DFT results

| Compound | Symmetry | Case | Functional | Result |
|---|---|---|---|---|
| VNiO3F2 | Cmcm | - | PBE+U | cell parameter a 3.352 Å; cell parameter along the b axis 9.867 Å; unit-cell parameter c 10.42 Å |
| Au5CoSn2 | Pmm2 | at 2.5 GPa | GGA-PBE | cell parameter a 4.496 Å; cell parameter along the b axis 5.938 Å; unit-cell parameter c 5.513 Å; crystal density 14.46 g/cm³; mean nearest-neighbour (NN) spacing 2.816 Å; average distance from the Au site to its 12 nearest neighbors 2.977 Å |
| V6BiSb | P-6m2 | +2% biaxial strain in the (11-20) plane | GGA-PBE | cell parameter a 5.728 Å; unit-cell parameter c 4.696 Å; crystal density 8.059 g/cm³; mean nearest-neighbour (NN) spacing 2.536 Å; shortest Sb–X distance (X in the first shell) 2.798 Å; maximum first-shell bond length around antimony 2.992 Å |
| Fe2Mn | P-3m1 | biaxial ε∥ = -2%, (0001) plane | GGA-PBEsol | cell parameter a 3.847 Å; unit-cell parameter c 4.867 Å; crystal density 8.870 g/cm³; mean nearest-neighbour (NN) spacing 2.360 Å; shortest Mn–X distance (X in the first shell) 2.357 Å; maximum first-shell bond length around manganese 2.451 Å |
| ordered Mg0.5Zn0.5O | Cm | +3% axial strain in the [010] direction | GGA-PBE | cell parameter a 10.81 Å; cell parameter along the b axis 3.372 Å; unit-cell parameter c 11.10 Å; crystal density 4.084 g/cm³; mean nearest-neighbour (NN) spacing 1.994 Å; shortest O–X distance (X in the first shell) 1.986 Å |
| ordered Cd0.75Zn0.25S | P3m1 | biaxial ε∥ = -1.2%, (0001) plane | DFT-LDA | cell parameter a 3.922 Å; unit-cell parameter c 13.25 Å; crystal density 4.993 g/cm³; mean nearest-neighbour (NN) spacing 2.404 Å; shortest S–X distance (X in the first shell) 2.285 Å; maximum first-shell bond length around sulfur 2.479 Å |
| ordered Zr0.5Ti0.5N | P4/mmm | biaxial ε∥ = -1.2%, (001) plane | GGA-PBE | cell parameter a 3.113 Å; unit-cell parameter c 4.461 Å; crystal density 6.419 g/cm³; mean nearest-neighbour (NN) spacing 2.201 Å; shortest Ti–X distance (X in the first shell) 2.201 Å; maximum first-shell bond length around titanium 2.231 Å |
| ordered Ba0.5Ca0.5TiO3 | Fm-3m | - | r²SCAN | cell parameter a 7.856 Å; crystal density 5.056 g/cm³; mean nearest-neighbour (NN) spacing 2.127 Å; shortest O–X distance (X in the first shell) 1.964 Å; maximum first-shell bond length around oxygen 1.964 Å |